Computed values

monoclinic V2WBr12 (C2/m, no. 12)
functional: r2SCAN+U+rVV10
Bader volume averaged over V sites: 10.2 Å^3
Bader volume averaged over W sites: 12.4 Å^3
Bader volume averaged over Br sites: 32.9 Å^3